When Ag1 Bi1 (space group Pmma, #51) is calculated with rSCAN, the spectral reflectance at 589 nm is 69.39 %, the extinction coefficient at 589 nm is 4.163, the refractive index at 193 nm is 0.776 and the extinction coefficient at 193 nm is 1.992.
We ran AM05 on ZrTa2N (space group P4/nmm) and found that its spectral reflectance at 589 nm is 54.90 %, its refractive index at 589 nm is 2.616, its extinction coefficient at 589 nm is 3.183, its refractive index at 193 nm is 1.669 and its extinction coefficient at 193 nm is 2.534.
When Cr1 Mo1 O4 (space group R3m, #160) (1 + 1 superlattice) is calculated with rev-vdW-DF2, the spectral reflectance at 589 nm is 45.41 %, the refractive index at 589 nm is 3.268, the extinction coefficient at 589 nm is 2.393, the refractive index at 193 nm is 2.280 and the extinction coefficient at 193 nm is 2.353.
When Ta2Pd (space group I4/mcm) is calculated with SCAN, the spectral reflectance at 589 nm is 59.75 %, the refractive index at 589 nm is 3.212, the extinction coefficient at 589 nm is 3.766, the refractive index at 193 nm is 1.696 and the extinction coefficient at 193 nm is 2.076.
We ran LAK on inverse Heusler Fe2CoGa and found that its spectral reflectance at 589 nm is 55.31 %, its refractive index at 589 nm is 2.709, its extinction coefficient at 589 nm is 3.239, its refractive index at 193 nm is 1.641 and its extinction coefficient at 193 nm is 1.748.
We ran DFT-PBEsol on Y2BiO2 (space group I4/mmm) and found that its spectral reflectance at 589 nm is 6.103 %, its refractive index at 193 nm is 1.334 and its extinction coefficient at 193 nm is 1.588.
We ran DFT-r2SCAN on In1 Si1 Sr2 (space group Amm2, #38) and found that its spectral reflectance at 589 nm is 44.07 %, its refractive index at 589 nm is 3.131, its extinction coefficient at 589 nm is 2.308, its refractive index at 193 nm is 1.060 and its extinction coefficient at 193 nm is 1.628.
When As4 Cr1 Mo1 (space group P-3m1, #164) (2 + 2 superlattice) is calculated with DFT-r2SCAN, the spectral reflectance at 589 nm is 46.95 %, the refractive index at 589 nm is 4.420, the extinction coefficient at 589 nm is 1.988, the refractive index at 193 nm is 1.351 and the extinction coefficient at 193 nm is 2.463.
We ran AM05 on Cd1 Hg1 Se2 Sn2 (space group Pccm, #49) (1 + 1 superlattice) and found that its spectral reflectance at 589 nm is 57.18 %, its extinction coefficient at 589 nm is 3.489, its refractive index at 193 nm is 0.916 and its extinction coefficient at 193 nm is 1.520.
We ran HLE16 on As1 Ga1 In1 Sb1 (space group P2221, #17) and found that its spectral reflectance at 589 nm is 34.65 %, its refractive index at 589 nm is 3.442, its extinction coefficient at 589 nm is 1.156 and its extinction coefficient at 193 nm is 2.201.
We ran DFT-r2SCAN on Hg2OTe (space group I-42d) and found that its spectral reflectance at 589 nm is 37.21 %, its refractive index at 589 nm is 3.115, its extinction coefficient at 589 nm is 1.706, its refractive index at 193 nm is 1.704 and its extinction coefficient at 193 nm is 1.686.
We ran DFT-r2SCAN on Co4 Sn1 U1 (space group F-43m, #216) and found that its spectral reflectance at 589 nm is 61.16 %, its refractive index at 589 nm is 3.926, its extinction coefficient at 589 nm is 4.021, its refractive index at 193 nm is 1.254 and its extinction coefficient at 193 nm is 2.317.